| crystal | system | method | remark | result |
|---|---|---|---|---|
| homogeneous gas reaction in which TiBr₄ and SiH₂Cl₂ swap ligands to yield TiHBr₃ and SiHBrCl₂ | - | ωB97X-D3(BJ) | - | d(Ti-Br) for the reacting bond of reactant 1 2.30 angstrom; Mayer's bond order for the reacting titanium-bromine bond in the first-listed reactant 1.24; Hirshfeld charge of Ti in the first reactant 0.30 e; length of the reacting Si–H bond in the second reactant 1.47 angstrom; Mayer's bond order for the reacting silicon-hydrogen bond in the second-listed reactant 0.94; Hirshfeld charge at the Si center of the second reactant 0.35 e |
| gas-phase dissociative ionization e⁻ + Hf(OiPr)2 → Hf(OiPr)⁺ + OiPr + 2 e⁻ | - | B2GP-PLYP-D3(BJ)//ωB97X-D3(BJ) | not checked against measurements | thermodynamic threshold energy at 0 K 11.25 eV |
| reaction of HF with Si(OSiH₃)(OH)₂–OSiH₃ (model compound for SiO₂) that cleaves the Si–O linkage in aqueous solution | associative attack at 1 molar etchant, with 3 more water molecules included explicitly | r2SCAN-D4/SMD//B3LYP-D4 | this method missed its lab check | ΔG‡(25 °C, largest rise from reactants or any earlier minimum) 48.2 kJ/mol; log10 of the pseudo-first-order Eyring rate constant per bond in s⁻¹ at 25 °C and 1 mol/L etchant 4.4 |
| clean Mo(110) | reaction Hf(OtBu)4 → C16H35HfO4* + H* (by C-H scission; Hf(OtBu)4 = tetrakis(tert-butoxo)hafnium), in-plane cell area 1.54 nm², pressure of the gas 10 Pa | transition-state theory on optB88-vdW//r2SCAN+rVV10 | r2SCAN+rVV10 missed its lab check on sticking probabilities; with estimated vibrations | activation energy for reaction out of the adsorbed state from the Arrhenius equation at 250 °C 0.69 eV; log k (base 10, k in s⁻¹) for the surface reaction from the adsorbed state at 250 °C 6.9; decadic logarithm of the reverse reaction rate constant, k in s⁻¹, at 250 °C 3.5; log10 of the reactive sticking probability at 250 °C 0.0 |
| NH adsorbed at the Ru/Si-terminated (110) face of CsCl-type RuSi | - | optB88-vdW//rev-vdW-DF2 | the same calculation in rev-vdW-DF2 missed its lab check | ΔE_form (ref. NH₃(g) and H₂(g)) -0.13 eV |
| freestanding (101)-oriented ZrO₂ thin film 8 cation layers thick, cut from the ferroelectric orthorhombic Pca2_1 phase | polar axis along c, under -3% biaxial strain, clean surfaces labeled by the as-cut polarization | r2SCAN+rVV10 | not checked against measurements; the film left that phase as it relaxed, and what it became depends on the search | interlayer spacing between cation layers 1 and 2 (numbered from the positively polarized surface) 1.702 angstrom; interlayer spacing between cation layers 2 and 3 (numbered from the positively polarized surface) 2.011 angstrom; interlayer spacing between cation layers 3 and 4 (numbered from the positively polarized surface) 2.016 angstrom; interlayer spacing between cation layers 4 and 5 (numbered from the positively polarized surface) 1.950 angstrom; interlayer spacing between cation layers 5 and 6 (numbered from the positively polarized surface) 2.015 angstrom; interlayer spacing between cation layers 6 and 7 (numbered from the positively polarized surface) 2.012 angstrom |
| gas-phase reaction Ru(chd)(CO)2 + HOSiH2OSiH2OH → RuH(OSiH2OSiH2OH)(chd)(CO)2 | second reactant: a molecular model of a pair of neighbouring silanols; surface modeled: silica; chd: 1,3-cyclohexadiene | ωB97X-D3(BJ) | - | singlet TS entropy relative to isolated reactants (T = 298 K, p = 1 bar) -201.3 J/(mol K); change in zero-point energy on going from the free reactants to the singlet transition state -7.3 kJ/mol |
| e + MoHCl₃ → H + MoCl₃+ + 2e (dissociative ionization, gas phase) | - | PBE0-D3(BJ)//ωB97X-D3(BJ) | not checked against measurements | thermodynamic threshold energy at 0 K 11.29 eV |
| isolated system of one neutral calcium atom and one neutral iodine atom | zero of energy at infinitely separated atoms, lowest electronic state obtained | scalar-relativistic r2SCAN | not checked against measurements | interatomic potential at 0.25 Å 10839.0 eV; interatomic potential at 0.3 Å 7054.2 eV; interatomic potential at 0.35 Å 4760.4 eV; interatomic potential at 0.4 Å 3348.0 eV; interatomic potential at 0.45 Å 2440.0 eV; interatomic potential at 0.5 Å 1828.8 eV |
| reaction ScCl* → Sc* + Cl* on Al/Sc-terminated Al3Sc(111) precovered with 12.1 N per nm² | slab area 1.16 × 10⁻¹⁴ cm² per cell | r2SCAN+rVV10//rev-vdW-DF2 | the same calculation in rev-vdW-DF2 missed its lab check on clean surfaces' barriers; the surface itself rearranges; the layer rearranges into a higher form than its reference, and a lower one may exist; the layer rearranges into a lower form than its reference; the layer has a lower arrangement that the search missed; the barrier may be too high, as the path starts above the reactants' lowest state; may include a further rebuilding of the surface | Ea,rev (from separately adsorbed products) 0.79 eV |
| OH-terminated amorphous SiO₂ (4.1 OH nm⁻²) | reaction Ru(tmm)(CO)3 → Ru(tmm)(CO)2* + CO (Ru(tmm)(CO)3 = tricarbonyl(trimethylenemethane)ruthenium) at a full inhibitor layer of 1,3-dimethylimidazol-2-ylidene (bound by IMe + H* → C5H9N2*; 0.7 per nm²), 1.45 nm² of surface per supercell | optB88-vdW//r2SCAN+rVV10 | not checked against measurements; from a constrained structure, not a true saddle; one patch of a glass that a learned potential made; the slab has a lower form | ΔETS (vs. separated reactants) 0.75 eV; energy barrier with respect to the adsorbed state 1.65 eV; change in transition-state energy on inhibition, inhibited minus uninhibited, most favourable site on each surface 0.04 eV |
| amorphous InGaZnO_x (In/Ga/Zn molar ratio 1/1/4) | Zn atom (bonded to 4 O; 3.68 Å from the defect) at interstitial H (charge -1; as H on metal; nearest metals Zn at 1.7 Å, Zn at 1.7 Å, In at 2.8 Å, Ga at 3.0 Å and Zn at 3.4 Å) | r²SCAN | not checked against measurements; a learned potential made the glass; usually not the lowest form at this charge; without the cell's charged background, about 0.2 eV higher per unit of positive charge; with the core hole its sign may differ | initial-state ΔBE(Zn 1s) vs. the Zn mean in the defect-free film 0.19 eV; initial-state chemical shift of the Zn 1s XPS binding energy from the same atom's defect-free value 0.03 eV |